At the PBEsol on HSE06 geometries level, In-site Ir in cubic In$_2$O$_3$ (charge +1, spin 1/2, on the In site with 6 O at a mean 2.18 Å, about Ci symmetry, nucleus: O with 4 In at 2.11 to 2.24 Å, 4.07 Å from the atom with the most spin, mean of 2 alike) shows an a$_{iso}$(¹⁷O) of -5.93 MHz, a ¹⁷O dipolar hyperfine coupling T (A∥ = a$_{iso}$ + 2T) of -3.26 MHz, a ¹⁷O NQCC of -1.78 MHz and a spin density integrated over the atom's Voronoi cell of 0.020 electrons.
At the DFT-r2SCAN level, cobalt at the coincidence interface joining Ir(111) to bcc Ta(110) (most stable site, 1 solute atom per 0.77 nm² of interface area, commensurate at 6:5 surface cells, rotation 19.5°, ε(Ta) = 0.8% and -1.3%) (remark: an idealized interface, with no sites tried inside the Ta) shows a distance between the cobalt solute and its closest iridium neighbor of 2.64 Å, a Q$_{Bader}$(Co solute) of 0.60 e, a Hirshfeld spin moment of the Co solute of 1.94 μB and a Voronoi polyhedral volume of the Co solute atom of 14.0 Å3.
According to DFT-PBEsol, diffusion of the interstitial B along the (101) twin boundary in MnP-type NiSi (remark: not checked against measurements; a path might leave an antisite behind) has a migration barrier along [010] of 1.58 eV, a migration barrier along [$\bar{1}$01] of 1.57 eV, a lowest-direction migration energy relative to bulk of 0.57 eV and a migration barrier in the easiest direction minus the bulk's, plus the segregation energy of -1.56 eV.
According to DFT (LDA), wz-AlN with a cation-site Fe concentration of 8.33% (σ = 0, monodomain, single SQS configuration, Al$_{44}$Fe$_4$N$_{48}$) (remark: not checked against measurements; the gap is narrow, which makes responses unsure) has an elastic stiffness C$_{11}$ of 380 GPa, an elastic stiffness C$_{12}$ of 145 GPa, an elastic stiffness C$_{13}$ of 119 GPa, an elastic stiffness C$_{33}$ of 358 GPa and an elastic stiffness C$_{44}$ of 108 GPa.